With DFT (PBEsol), we obtain for a thin film exposing the (11-20) face of Bi (≈9 Å thick, Bi → Sb substitution at the outermost Bi sites) an average nearest-neighbor distance ⟨d_NN⟩ of 2.909 Å, a z_max − z_min of the atomic positions of 6.363 Å and a distance from a substituent to the closest unsubstituted atom of the slab of 2.984 Å.
Calculations on the (110) surface of CoPtAgAl (F-43m) (thickness t = 8.6 Å) with DFT (PBEsol) yield an average nearest-neighbor distance ⟨d_NN⟩ of 2.556 Å, a slab thickness d between the centres of the outermost atoms of 7.349 Å and a minimum nearest-neighbour distance of 2.473 Å.
With DFT (PBE), we obtain for a thin film exposing the (010) face of Ga2AlAsSb2 (film thickness ca. 9 Å, Miller indices {100} in the underlying tetragonal lattice, N substitution at the outermost As positions) an average nearest-neighbor distance ⟨d_NN⟩ of 2.459 Å, a z_max − z_min of the atomic positions of 7.279 Å and a distance from a substituent to the closest unsubstituted atom of the slab of 1.921 Å.
Calculations on the (100) surface of h-TiAl2 (thickness t = 9.8 Å) with DFT (PBE) yield an average nearest-neighbor distance ⟨d_NN⟩ of 2.749 Å, a slab thickness d between the centres of the outermost atoms of 8.068 Å and a minimum nearest-neighbour distance of 2.725 Å.
With DFT (LDA), we obtain for the (110) surface of B2 AlRu (Pm-3m) (thickness t = 6.3 Å) an average nearest-neighbor distance ⟨d_NN⟩ of 2.541 Å, a slab thickness d between the centres of the outermost atoms of 4.166 Å and a minimum nearest-neighbour distance of 2.527 Å.
With PBE+D3(BJ), we obtain for a nanosheet of NbSe2 (P63/mmc) (2L) an average nearest-neighbor distance ⟨d_NN⟩ of 2.592 Å, a z_max − z_min of the atomic positions of 9.496 Å and an average spacing between neighboring layers of 6.120 Å.
Calculations on the (11-20) surface of ordered In0.5Ga0.5Te (R-3m) (thickness t = 8.5 Å) with DFT (PBEsol) yield an average nearest-neighbor distance ⟨d_NN⟩ of 2.793 Å, a slab thickness d between the centres of the outermost atoms of 6.896 Å and a minimum nearest-neighbour distance of 2.678 Å.
Calculations on the (001) surface of TiPt8 (I4/mmm) (thickness t = 3.9 Å) with DFT (PBE) yield an average nearest-neighbor distance ⟨d_NN⟩ of 2.651 Å, a slab thickness d between the centres of the outermost atoms of 2.047 Å and a minimum nearest-neighbour distance of 2.602 Å.